Mn2VPO7 (Cm) by mTASK -> largest on-site spin moment 4.667 μ_B
Mg₄Ag₄Zn₇Ga (C2/m), near pair by r²SCAN+SOC -> electronic density of states near the Fermi level (within about 0.4 eV) 0.277 states/eV per atom
Ta2W3S5Se5 (Cm) by r²SCAN+SOC -> electronic density of states near the Fermi level (within about 0.4 eV) 0.228 states/eV per atom
RbCaCl₃ (R3c), (11-20) surface plane, t_film = 3.8 Å by HSE06 -> average nearest-neighbor distance ⟨d_NN⟩ 2.752 Å, film thickness t from the outermost nuclear positions 2.401 Å, smallest interatomic separation 2.589 Å
Nb₂VAu₂ (I4/mmm), neutral Nb-on-vanadium antisite defect (Nb_V), 25-atom cell, chemical potentials of the pure elements by optPBE-vdW (remark: doubtful: it includes the strain energy of another functional's geometry) -> formation enthalpy -0.01 eV
Sn₃Pb₅S₂Se₄Te₂ (I4/mmm) by LDA (remark: doubtful: it includes the strain energy of another functional's geometry) -> mixing energy relative to Sn₄SSe₂Te and Pb₄SSe₂Te in the P4/mmm structure 9.114 meV atom⁻¹
Pb3Zn2S5 (C2/m), neutral H interstitial, 30-atom cell, from the pure elements by PBEsol -> formation enthalpy 0.71 eV
orthorhombic antiperovskite Sr₃SiO, (001) surface plane, t_film = 7.0 Å by r²SCAN -> electron affinity χ 1.67 eV
Pd3Bi2S2 (C2/m), Ni substituting for Pd (site 2 of 3), 1 in 12 by HSE06 -> substitutional energy 0.18 eV
HfZr3Pd4Cu4In4 (P-43m) by PBEsol -> calculated band-gap energy 0.00 eV
Pd₂AuZn₆ (P-62m), (10-10) surface plane, t_film = 12.7 Å by TM -> electronic density of states near the Fermi level (within about 0.2 eV) 0.336 states/eV per atom
MgZn₄O₅ (Immm), Zn-site Cd (Cd_Zn) (site 1 of 2), substituted fraction x = 1/20 by PBEsol -> substitutional energy 1.12 eV
Al2SbP (P-4m2) by HSE06 -> Debye temperature Θ_D from the average sound velocity 387.6 K
Ge₂Bi₂S₅ (P-3m1) by rVV10 -> V/N 24.3 Å³/atom
Zn₅S₃Se₂ (Imm2), (100) surface plane, t_film = 7.7 Å by N12 (remark: doubtful: it includes the strain energy of another functional's geometry) -> specific surface energy 0.34 J m⁻²
6H-Ba₄Ta₂O₉ (P6₃/m), O-site Se (Se_O) (4-fold site), substituted fraction x = 1/18 by GW (G0W0@r²SCAN) -> calculated largest energy gap near the Fermi level 5.179 eV, calculated E_LUMO − E_HOMO 5.179 eV
Hf₂CoSn (P2₁/m), (010) surface plane, t_film = 7.2 Å by HSEsol+SOC (remark: doubtful: it includes the strain energy of another functional's geometry) -> specific surface energy 1.87 J m⁻²
TmCo2Ge2 (I4/mmm) by SOGGA -> electronic density of states near the Fermi level (within about 0.2 eV) 1.976 states/eV per atom, degree of spin polarisation around E_F -73.66 %, largest on-site spin moment 1.386 μ_B
Ti₂ZnN MAX phase, Zn-site Hg (Hg_Zn), 25% Hg substitution by r²SCAN+D3(BJ)-ATM -> electronic density of states near the Fermi level (within about 0.4 eV) 0.486 states/eV per atom
Zr₃SiO (Cmcm) by SevenNet-0 (machine-learned potential) -> incompressibility 179 GPa
Sr₂MgIr₃Sb₄ (P-4m2), neutral Sb-site vacancy (V_Sb) (site 1 of 3), 30-atom cell, chemical potentials of the pure elements by HSE06 (remark: doubtful: it includes the strain energy of another functional's geometry) -> formation enthalpy 2.87 eV
TiNbO₄ (Pmma), (100) surface plane, t_film = 3.9 Å by r²SCAN -> magnetic moment per atom 0.17 Bohr magnetons per atom
HfNb₂C₃ (P-3m1), Nb-site Ti (Ti_Nb), substituted fraction x = 1/8 by PET-MAD-S 1.6 (machine-learned potential) -> substitutional energy -0.73 eV
Ir2NiCu2Al5 (Amm2), (010) surface, 4.2 Å film by PBEsol -> calculated band-gap energy 0.00 eV
TaRhP (Pnma), (001) surface plane, t_film = 3.6 Å by vdW-DF2 -> workfunction 4.31 eV
CsCrSe₂ (R-3m), (11-20) surface plane, t_film = 9.6 Å by PBEsol -> largest on-site spin moment 3.045 μ_B
BaPtS₆ (P-1), neutral S-site vacancy (V_S) (next to 1 Pt and 1 S), simulation box of 24 atoms by GW (G0W0@PBE) -> calculated largest energy gap near the Fermi level 1.941 eV, calculated E_LUMO − E_HOMO 1.941 eV
ZnSiO₃ ilmenite, Zn-site In (In_Zn), substituted fraction x = 1/8 by PBEsol -> substitutional energy 2.52 eV
FeAuSb₄ (P2₁/c) by r²SCAN+rVV10 -> electronic density of states near the Fermi level (within about 0.4 eV) 0.520 states/eV per atom
Al₂Te₅ (C2/m), sheet, 3-layer by vdW-DF-C09 -> electron affinity χ 3.63 eV
FePt2 (P-62m), (10-10) surface, 12.7 Å film by PBEsol -> magnetic moment per atom 1.30 Bohr magnetons per atom
InGa₂Al₅N₈ (P3m1), neutral Al-site vacancy (V_Al) (site 5 of 5), 64-atom cell, chemical potentials of the pure elements by PET-OMat-S+D3(BJ) (machine-learned potential) -> formation enthalpy 8.40 eV